Computed values

The reaction GaCl(g) → GaCl* (adsorption of a growth species) on clean GaP(001)-2×4 with mixed dimers (periodic cell with a 2.36 nm² cross section) was studied in r2SCAN+rVV10 (remark: a bond of the slab itself opens; charges from the smooth valence density), where its Bader charge of the adsorbed Ga atom equals 0.76 e and its Bader charge of the adsorbed Cl atom equals -0.61 e.
Within r2SCAN+rVV10, the reaction GaH(g) → GaH* (adsorption of a growth species) on H-covered AlN(000-1) (H on three top atoms in four, 1.00 nm² cell) (remark: charges from the smooth valence density) is found to have a Bader charge of the adsorbed Ga atom of 0.41 e and a Bader charge of the adsorbed H atom of -0.52 e.